Computed values

[r2SCAN+rVV10] amorphous HfO2 with 6.7×10¹⁴ OH/cm², reaction SiMe2(nOct)(NMe2) → SiMe2(nOct)* + NMe2* (SiMe2(nOct)(NMe2) = (dimethylamino)dimethyl(octyl)silane), 2.39 nm² of surface per supercell (remark: one patch of a glass that a learned potential made): Si–O separation at the saddle point for the bond that forms = 1.81 Å, N–Hf separation at the saddle point for the bond that forms = 2.24 Å, d_TS(Si–N) of the bond cleaved in the reaction = 2.50 Å, lower limit of the transition-state imaginary frequency = 94 cm^-1
[RPBE//r2SCAN+rVV10] pristine (100) surface of TiN, H2 adsorbed on a full inhibitor layer of butyltrihydroxysilane (bound by Si(nBu)(OH)3 → SiC4H11O3* + ½ H2; 5.6 per nm²), 1.78 nm² of surface per supercell (remark: r2SCAN+rVV10 missed its lab check on layers' densities and losses): molecular adsorption energy, E(surface + molecule) − E(surface) − E(molecule) = 0.01 eV
[optB88-vdW//r2SCAN+rVV10] clean Cu(111), bis(hexafluoroacetylacetonato)copper adsorbed on a full inhibitor layer of aniline (bound by aniline → C6H6N* + ½ H2; 5.4 per nm²), 1.48 nm² of surface per supercell (remark: not checked against measurements; crowded by its periodic images): molecular adsorption energy, E(surface + molecule) − E(surface) − E(molecule) = -1.43 eV
[HSE06-D3(BJ)//r2SCAN+rVV10] amorphous SiO2 with 4.1 OH per nm², carrying the product of O-H* + Ru(EtCp)(NC4H4) → O-Ru(EtCp)* + pyrrole, H2 adsorbed, 1.45 nm² cell (remark: not checked against measurements; one patch of a glass that a learned potential made; the precursor's own reaction is doubtful; the slab has a lower form): molecular adsorption energy, E(surface + molecule) − E(surface) − E(molecule) = -0.43 eV
[transition-state theory on optB88-vdW//r2SCAN+rVV10] clean W(110), reaction C8H20NSi* → CH2* + C7H18NSi* at a full inhibitor layer of butyl(dimethylamino)dimethylsilane (bound by SiMe2(nBu)(NMe2) → SiC8H20N* + ½ H2; 2.0 per nm²), 1.48 nm² of surface per supercell (remark: r2SCAN+rVV10 missed its lab check on layers' densities and losses; the products may lie far above their lowest places; with estimated vibrations): common logarithm of the rate coefficient for the reverse process (per second) at 250 °C = 3.8
[optB88-vdW//r2SCAN+rVV10] clean Ru(0001), reaction Hf(NMe2)4 → C8H23HfN4* + H* (by C-H scission; Hf(NMe2)4 = tetrakis(dimethylamido)hafnium) at a full inhibitor layer of 1,2-ethanedithiol (bound by ethanedithiol → C2H5S2* + ½ H2; 3.2 per nm²), less one molecule per cell,, 1.57 nm² of surface per supercell (remark: not checked against measurements): apparent activation energy relative to the separated reactants = -0.30 eV, activation barrier relative to the adsorbed state = 0.98 eV, ΔE‡ shift of the TS level by the inhibitor (inhibited − uninhibited, best site on each) = 2.43 eV, reaction energy with the products still adsorbed, referenced to the separated reactants = -0.98 eV